ScAlGe [Cmcm], (100) surface, 7.9 Å film by DFT-r2SCAN → density of states within about 0.2 eV of the Fermi energy 0.419 states/eV per atom
intermetallic Ni$_3$Fe(0001) [P6$_3$/mmc, No. 194], 6.0 Å film by r2SCAN+rVV10 → density of states within about 0.2 eV of the Fermi energy 0.714 states/eV per atom, largest local spin magnetic moment μ$_{spin}$ 3.247 Bohr magnetons